Computed values

compound & system & method & remark & result \\
\hline
InGaZnO$_{4}$ (amorphous) & Ga atom (bonded to 5 O; 2.34 Å from the defect) at an O vacancy holding two H (charge +2; as one H on metal and a hydroxyl; the missing O was bonded to 2 In, 1 Ga and 1 Zn; nearest metals In at 2.0 Å, Zn at 2.1 Å, Ga at 2.3 Å, In at 2.8 Å and Zn at 3.2 Å) & HSE06 on r2SCAN geometries & such values missed their lab check; a learned potential made the glass & ⁷¹Ga QCC (C_Q) -12.7 MHz \\
amorphous In-Ga mixed oxide with a molar In-to-Ga ratio of 1:5 & Ga atom (neighbours O at 1.80, 1.85 and 1.93 Å; H at 1.59 Å; nearest metal Ga at 2.72 Å; 1.59 Å from the defect) at an O vacancy holding one H (charge +1; as H on metal; the missing O was bonded to 3 Ga; nearest metals Ga at 1.8 Å, Ga at 2.2 Å, Ga at 2.3 Å, Ga at 2.8 Å and Ga at 3.4 Å) & r2SCAN meta-GGA & such values missed their lab check; a learned potential made the glass & ⁷¹Ga QCC (C_Q) -22.8 MHz; EFG tensor asymmetry 0.70 \\
amorphous Ga2O3 & Ga atom (neighbours O at 1.83, 1.86, 1.88 and 1.95 Å; nearest metal Ga at 3.00 Å; 1.92 Å from the defect) at an O vacancy (charge +2; the missing O was bonded to 4 Ga; nearest metals Ga at 1.9 Å, Ga at 2.1 Å, Ga at 2.4 Å, Ga at 2.6 Å and Ga at 3.1 Å) & HSE06 on r2SCAN geometries & such values missed their lab check; a learned potential made the glass & ⁷¹Ga QCC (C_Q) -26.2 MHz; EFG tensor asymmetry 0.67 \\
amorphous In-Ga-Zn-O (In:Ga:Zn = 1:3:2) & Ga atom (neighbours O at 1.82, 1.86 and 1.93 Å; H at 1.55 Å; nearest metal Ga at 3.20 Å; 1.55 Å from the defect) at an O vacancy holding one H (charge -1; as H on metal; the missing O was bonded to 2 Ga and 1 Zn; nearest metals Zn at 1.2 Å, Ga at 1.8 Å, Ga at 2.2 Å, Zn at 3.1 Å and Zn at 3.6 Å) & LAK on r2SCAN geometries & such values missed their lab check; a learned potential made the glass; metals trap two of the electrons, and in HSE06 such forms are almost never as stable as charge +1; includes a lasting rearrangement of the glass; the sign means little, as η is near 1 & ⁷¹Ga QCC (C_Q) -28.5 MHz; EFG tensor asymmetry 0.90 \\
amorphous In-Ga-Zn-O (In:Ga:Zn = 3:1:1) & Ga atom (bonded to 5 O; 2.38 Å from the defect) at an O vacancy (charge +2; the missing O was bonded to 4 In; nearest metals In at 2.4 Å, Ga at 2.4 Å, In at 2.6 Å, In at 2.7 Å and In at 2.7 Å) & HSE06 on r2SCAN geometries & such values missed their lab check; a learned potential made the glass; the structure isn't a minimum in HSE06 & ⁷¹Ga QCC (C_Q) 10.8 MHz \\
amorphous In-Ga mixed oxide with a molar In-to-Ga ratio of 1:1 & Ga atom (neighbours O at 1.84, 2.00, 2.00 and 2.05 Å; H at 1.64 Å; nearest metal In at 3.29 Å; 1.64 Å from the defect) at an O vacancy holding one H (charge -1; as H on metal; the missing O was bonded to 1 In and 2 Ga; nearest metals In at 1.5 Å, Ga at 1.7 Å, Ga at 2.7 Å, Ga at 3.5 Å and In at 3.7 Å) & LAK on r2SCAN geometries & such values missed their lab check; a learned potential made the glass; metals trap two of the electrons, and in HSE06 such forms are almost never as stable as charge +1 & ⁷¹Ga QCC (C_Q) 13.3 MHz; EFG tensor asymmetry 0.78 \\
amorphous In-Ga-Zn-O (In:Ga:Zn = 2:1:1) & Ga atom (bonded to 4 O; 2.78 Å from the defect) at an O vacancy holding two H (charge 0; as two H on metals; the missing O was bonded to 1 In, 1 Ga and 1 Zn; nearest metals Zn at 1.5 Å, Ga at 2.0 Å, In at 2.2 Å, Ga at 2.8 Å and Zn at 3.7 Å) & LAK on r2SCAN geometries & such values missed their lab check; a learned potential made the glass & ⁷¹Ga QCC (C_Q) -22.1 MHz \\
amorphous In-Ga-Zn-O (In:Ga:Zn = 1:4:1) & Ga atom (bonded to 5 O at 1.87 to 2.04 Å) (the higher in coupling of 2 such), non-defective cell, melt-quench realization 1 & HSE06 on r2SCAN geometries & such values missed their lab check; a learned potential made the glass & ⁷¹Ga QCC (C_Q) 20.9 MHz \\
amorphous In-Ga-Zn-O (In:Ga:Zn = 2:2:1) & Ga atom (bonded to 4 O at 1.82 to 1.87 Å), non-defective cell, melt-quench realization 2 & r2SCAN meta-GGA & such values missed their lab check; a learned potential made the glass & ⁷¹Ga QCC (C_Q) -15.0 MHz; EFG tensor asymmetry 0.76 \\
amorphous In-Ga-Zn-O (In:Ga:Zn = 3:2:1) & Ga atom (bonded to 4 O at 1.84 to 1.90 Å) (the lower in coupling of 2 such), non-defective cell, melt-quench realization 2 & r2SCAN meta-GGA & such values missed their lab check; a learned potential made the glass & ⁷¹Ga QCC (C_Q) 18.8 MHz; EFG tensor asymmetry 0.55 \\
amorphous Ga-Zn mixed oxide with a molar Ga-to-Zn ratio of 5:1 & Ga atom (bonded to 5 O at 1.90 to 1.99 Å) (the higher in coupling of 2 such), non-defective cell, melt-quench realization 2 & LAK on r2SCAN geometries & such values missed their lab check; a learned potential made the glass & ⁷¹Ga QCC (C_Q) 13.4 MHz \\
amorphous In-Ga-Zn-O (In:Ga:Zn = 3:1:2) & Ga atom (bonded to 5 O; to 4 O without the defect; 3.56 Å from the defect) at interstitial H (charge -1; as H on metal; nearest metals Zn at 1.8 Å, In at 1.9 Å, Zn at 2.5 Å, In at 2.7 Å and Ga at 3.3 Å) & r2SCAN meta-GGA & such values missed their lab check; a learned potential made the glass; usually not the lowest form at this charge; includes a lasting rearrangement of the glass & ⁷¹Ga QCC (C_Q) 15.1 MHz; EFG tensor asymmetry 0.56 \\
amorphous Ga-Zn mixed oxide with a molar Ga-to-Zn ratio of 1:2 & Ga atom (bonded to 4 O; 3.76 Å from the defect) at an O vacancy holding one H (charge -1; as H on metal; the missing O was bonded to 2 Ga and 1 Zn; nearest metals Ga at 1.6 Å, Ga at 1.7 Å, Zn at 2.1 Å, Zn at 2.6 Å and Zn at 3.5 Å) & LAK on r2SCAN geometries & such values missed their lab check; a learned potential made the glass; metals trap two of the electrons, and in HSE06 such forms are almost never as stable as charge +1; the sign means little, as η is near 1 & ⁷¹Ga QCC (C_Q) 16.6 MHz \\
amorphous In-Ga-Zn-O (In:Ga:Zn = 1:1:2) & Ga atom (bonded to 5 O at 1.84 to 2.19 Å), non-defective cell, melt-quench realization 3 & r2SCAN meta-GGA & such values missed their lab check; a learned potential made the glass & ⁷¹Ga QCC (C_Q) -19.9 MHz; EFG tensor asymmetry 0.89 \\